{"formula": "aluminium nitride", "case": "Cl_N, charge +1, spin 1/2, about Cs symmetry, nucleus: Al with 4 N at 1.90 to 1.93 Å and 1 Al at 2.59 Å, 2.59 Å from the atom with the most spin, mean of 2 alike", "xc": "r2SCAN on HSE06 geometries", "²⁷Al C_Q [MHz]": 2.68, "Voronoi atomic spin population ρ [electrons]": 0.105}
{"formula": "sapphire (aluminum(III) oxide)", "case": "Oᵢ-Oᵢ, charge -1, spin 1/2, about C1 symmetry, nucleus: Al with 6 O at 1.84 to 2.04 Å, 1.85 Å from the atom with the most spin", "xc": "HSE", "remark": "this charge is never the stable one", "²⁷Al C_Q [MHz]": -5.58, "EFG asymmetry parameter η": 0.45, "Voronoi atomic spin population ρ [electrons]": -0.008, "site-projected net spin of s character (PAW sphere) [electrons]": -0.003, "site-projected net spin of p character (PAW sphere) [electrons]": -0.004, "integrated d spin density inside the atomic PAW sphere [electrons]": -0.001}